Computed values

According to HSE06 ΔSCF, a Ga atom (bonded to 1 H at 1.54 Å and 3 N at 1.96 to 2.01 Å; bonded to the added H; 0.7 Å into the GaN from the interface) at an N vacancy with added 2 H (charge +1; 0.3 Å into the amorphous SiO2 from the interface) in a stack of (1-100) GaN capped with SiO2 (remark: atoms' shifts narrowly missed their lab check; one small model of the interface; atoms move off their sites; a lower structure may be missing) has a Ga 2p binding energy shift with respect to the same atom without the defect of 0.06 eV.

According to HSE06 ΔSCF on r²SCAN geometries, a Ga atom (with a share of the trapped electrons; neighbours O at 1.78, 1.96 and 2.01 Å; nearest metal Ga at 2.38 Å; 3.2 Å from the defect) at interstitial H (charge -1; as a hydroxyl; nearest metals Ga at 2.4 Å, Ga at 2.5 Å, Ga at 2.9 Å, Ga at 3.0 Å and Ga at 3.2 Å) in a-Ga-Zn-O (cation ratio Ga:Zn = 5:1) (remark: not checked against measurements; a learned potential made the glass; metals trap two of the electrons; includes a lasting rearrangement of the glass; without the cell's charged background, about 0.2 eV higher per unit of positive charge) has a Ga 2p core-level shift (CLS) from the mean Ga binding energy in the pristine film of -0.89 eV.

According to HSE06 ΔSCF on r²SCAN geometries, a Ga atom (with a share of the trapped electrons; neighbours O at 1.93, 1.98, 2.03 and 2.31 Å; nearest metal In at 2.86 Å; 1.43 Å from the defect) at an O vacancy (charge 0; the missing O was bonded to 1 In and 2 Ga; nearest metals Ga at 1.4 Å, In at 1.7 Å, Ga at 2.6 Å, Ga at 3.5 Å and Ga at 3.5 Å) in a-In-Ga-O (cation ratio In:Ga = 1:5) (remark: not checked against measurements; a learned potential made the glass; includes a lasting rearrangement of the glass) has a Ga 2p core-level shift (CLS) from the mean Ga binding energy in the pristine film of -0.56 eV.

According to LAK ΔSCF on r²SCAN geometries, a Ga atom (with a share of the trapped electrons; neighbours O at 1.89, 2.03, 2.04 and 2.10 Å; nearest metal Ga at 2.42 Å; 3.63 Å from the defect) at an O vacancy holding one H (charge -1; as H on metal; the missing O was bonded to 3 Ga; nearest metals Ga at 1.9 Å, Ga at 2.0 Å, Ga at 2.2 Å, Ga at 3.0 Å and Ga at 3.2 Å) in amorphous Ga2O3 (remark: not checked against measurements; a learned potential made the glass; metals trap two of the electrons; without the cell's charged background, about 0.2 eV higher per unit of positive charge) has a Ga 2p core-level shift (CLS) from the mean Ga binding energy in the pristine film of -1.13 eV.

According to r²SCAN ΔSCF, a Ga atom (with a share of the trapped electrons; neighbours O at 1.85, 1.85 and 2.03 Å; nearest metal Ga at 2.49 Å; 1.55 Å from the defect) at an O vacancy holding one H (charge -1; as H on metal; the missing O was bonded to 2 Ga and 1 Zn; nearest metals Ga at 1.5 Å, Ga at 1.5 Å, Zn at 2.0 Å, Zn at 3.8 Å and In at 3.8 Å) in non-crystalline InGaZnO4 (remark: not checked against measurements; a learned potential made the glass; metals trap two of the electrons, and in HSE06 such forms are almost never as stable as charge +1; without the cell's charged background, about 0.2 eV higher per unit of positive charge) has a Ga 2p core-level shift (CLS) from the mean Ga binding energy in the pristine film of -0.53 eV.

According to PBEsol ΔSCF on r²SCAN geometries, As on Ga's site next to S on As's site in zinc-blende GaAs in F-43m (charge +1, atom: Ga with 1 S at 2.36 Å and 3 As at 2.42 to 2.46 Å, 2.4 Å from the defect) (remark: such values missed their lab check, which had only other elements; one k-point can split like atoms by about 0.3 eV) has a Ga 2p binding energy shift with respect to the pristine bulk of 0.41 eV.

At the LAK ΔSCF on r²SCAN geometries level, a Ga atom (neighbours O at 1.82, 1.88 and 1.94 Å; H at 1.60 Å; nearest metal Zn at 3.15 Å; 1.6 Å from the defect) at an O vacancy holding one H (charge +1; as H on metal; the missing O was bonded to 1 In, 1 Ga and 1 Zn; nearest metals Ga at 1.8 Å, Zn at 2.3 Å, In at 2.6 Å, Ga at 3.2 Å and Zn at 3.3 Å) in amorphous In-Ga-Zn oxide (In:Ga:Zn = 1:2:1) (remark: not checked against measurements; a learned potential made the glass; without the cell's charged background, about 0.2 eV higher per unit of positive charge) shows a Ga 2p core-level shift (CLS) from the mean Ga binding energy in the pristine film of 0.22 eV.

According to LAK ΔSCF on r²SCAN geometries, a Ga atom (neighbours O at 1.89, 1.93, 1.98, 1.99 and 2.00 Å; nearest metal Ga at 2.86 Å; 2.42 Å from the defect) at interstitial H (charge +1; as a hydroxyl; nearest metals Ga at 2.4 Å, In at 2.8 Å, Ga at 2.8 Å, Ga at 3.0 Å and In at 3.1 Å) in amorphous In-Ga-Zn oxide (In:Ga:Zn = 1:4:1) (remark: not checked against measurements; a learned potential made the glass; without the cell's charged background, about 0.2 eV higher per unit of positive charge) has a Ga 2p core-level shift (CLS) from the mean Ga binding energy in the pristine film of 0.27 eV.

At the r²SCAN ΔSCF level, a Ga atom (with a share of the trapped electrons; neighbours O at 1.87, 1.93 and 1.98 Å; nearest metal Ga at 2.47 Å; 1.66 Å from the defect) at an O vacancy holding one H (charge -1; as H on metal; the missing O was bonded to 2 Ga and 2 Zn; nearest metals Ga at 1.1 Å, Ga at 1.7 Å, Zn at 2.3 Å, Zn at 2.4 Å and Zn at 3.5 Å) in a-Ga-Zn-O (cation ratio Ga:Zn = 1:1) (remark: not checked against measurements; a learned potential made the glass; metals trap two of the electrons; without the cell's charged background, about 0.2 eV higher per unit of positive charge) shows a Ga 2p core-level shift (CLS) from the mean Ga binding energy in the pristine film of -0.34 eV.

At the LAK ΔSCF on r²SCAN geometries level, a Ga atom (neighbours O at 1.85, 1.91 and 1.93 Å; H at 1.57 Å; nearest metal Ga at 3.00 Å; 1.57 Å from the defect) at an O vacancy holding one H (charge +1; as H on metal; the missing O was bonded to 1 In and 2 Ga; nearest metals Ga at 1.9 Å, In at 2.3 Å, Ga at 2.8 Å, In at 3.5 Å and In at 3.6 Å) in a-In-Ga-O (cation ratio In:Ga = 1:1) (remark: not checked against measurements; a learned potential made the glass; without the cell's charged background, about 0.2 eV higher per unit of positive charge) shows a Ga 2p core-level shift (CLS) from the mean Ga binding energy in the pristine film of -0.29 eV.

At the HSE06 ΔSCF on r²SCAN geometries level, a Ga atom (neighbours O at 1.85, 1.87 and 1.87 Å; H at 1.61 Å; nearest metal Zn at 2.87 Å; 1.61 Å from the defect) at an O vacancy holding one H (charge +1; as H on metal; the missing O was bonded to 2 Ga and 2 Zn; nearest metals Zn at 1.7 Å, Ga at 1.9 Å, Ga at 2.3 Å, Zn at 2.4 Å and Ga at 3.4 Å) in amorphous 1:3:2 indium-gallium-zinc oxide (remark: not checked against measurements; a learned potential made the glass; without the cell's charged background, about 0.2 eV higher per unit of positive charge) shows a Ga 2p core-level shift (CLS) from the mean Ga binding energy in the pristine film of 0.24 eV.

At the HSE06 ΔSCF on r²SCAN geometries level, a Ga atom (neighbours O at 1.81, 1.84, 1.84 and 1.94 Å; nearest metal Ga at 2.71 Å; 2.72 Å from the defect) at an O vacancy (charge +2; the missing O was bonded to 2 Ga and 1 Zn; nearest metals Zn at 2.2 Å, In at 2.5 Å, Ga at 2.7 Å, Ga at 3.0 Å and Zn at 3.2 Å) in amorphous In-Ga-Zn oxide (In:Ga:Zn = 2:3:1) (remark: not checked against measurements; a learned potential made the glass; without the cell's charged background, about 0.2 eV higher per unit of positive charge) shows a Ga 2p core-level shift (CLS) from the mean Ga binding energy in the pristine film of 0.51 eV.

According to r²SCAN ΔSCF, the metal atom (of those within 4 Å) whose 1s level changes most at interstitial H (charge +1) in a-In-Ga-O (cation ratio In:Ga = 1:2) (remark: not checked against measurements; a learned potential made the glass; without the cell's charged background, about 0.2 eV higher per unit of positive charge; some sites include a lasting rearrangement of the glass) has a mean shift in Ga 2p core-electron binding energy (ΔCEBE) across 21 sites where the atom is gallium, measured from that element's average in the defect-free film of 0.23 eV, a minimum Ga 2p core-level shift (CLS) across 21 Ga sites, referenced to the mean Ga binding energy in the defect-free film of -0.15 eV, a Ga 2p core-level shift (CLS) from the mean Ga 2p BE of the defect-free film, maximum across the 21 sites that are Ga of 0.63 eV, a mean Ga 2p core-level binding-energy shift over the 11 sites bonded to 4 O (relative to the Ga mean in the defect-free film) of 0.33 eV and a mean Ga 2p core-level binding-energy shift over the 10 sites bonded to 5 O (relative to the Ga mean in the defect-free film) of 0.12 eV.

According to HSE06 ΔSCF on r²SCAN geometries, a Ga atom (neighbours O at 1.81, 1.86, 1.91, 2.07 and 2.15 Å; nearest metal Ga at 2.79 Å; 2.67 Å from the defect) at interstitial H (charge +1; as a hydroxyl; nearest metals Zn at 2.5 Å, Zn at 2.5 Å, Ga at 2.7 Å, Zn at 2.9 Å and Zn at 3.3 Å) in a-Ga-Zn-O (cation ratio Ga:Zn = 1:5) (remark: not checked against measurements; a learned potential made the glass; without the cell's charged background, about 0.2 eV higher per unit of positive charge) has a Ga 2p core-level shift (CLS) from the mean Ga binding energy in the pristine film of 0.61 eV.

At the r²SCAN ΔSCF level, a Ga atom (with a share of the trapped electrons; neighbours O at 1.84, 1.93 and 2.01 Å; nearest metal Zn at 2.39 Å; 1.67 Å from the defect) at an O vacancy with one H 3.5 Å away (charge -1; as H on metal; the missing O was bonded to 1 Ga and 3 Zn; the metals nearest to the vacant site are Zn at 1.5 Å, Ga at 1.7 Å, Zn at 2.0 Å, In at 3.3 Å and Ga at 3.5 Å) in amorphous 3:2:1 indium-gallium-zinc oxide (remark: not checked against measurements; a learned potential made the glass; metals trap two of the electrons, and in HSE06 such forms are almost never as stable as charge +1; without the cell's charged background, about 0.2 eV higher per unit of positive charge) shows a Ga 2p core-level shift (CLS) from the mean Ga binding energy in the pristine film of -0.34 eV.

At the r²SCAN ΔSCF level, Cu on Zn's site next to Ga on Zn's site in wurtzite ZnO in P63mc (charge 0, atom: Ga with 4 O at 1.83 to 1.89 Å, part of the defect) (remark: such values missed their lab check, which had only other elements) shows a Ga 2p BE shift referenced to the gallium-on-zinc defect with charge +1 of -0.60 eV, a Ga 2p BE shift due to initial-state effects, relative to the Ga-on-Zn defect at q = +1 of -0.57 eV and a final-state contribution to the Ga 2p core-level shift relative to Ga on the Zn site in charge state +1 of -0.03 eV.